Simulation summary

| Formula | System | Theory | Remark | ¹⁷⁷Hf isotropic hyperfine parameter a_iso [MHz] | Dipolar ¹⁷⁷Hf hyperfine coupling constant T (A∥ = a_iso + 2T) [MHz] |
|---|---|---|---|---|---|
| baddeleyite-type HfO2 | Y_Hf–Zr_Hf, charge 0, spin 1/2, about C1 symmetry, nucleus: Hf with 7 O at 2.05 to 2.18 Å, 2.16 Å from the atom with the most spin | PBEsol on HSE06 geometries | the isotropic part lacks core polarization | -11.9 | -0.29 |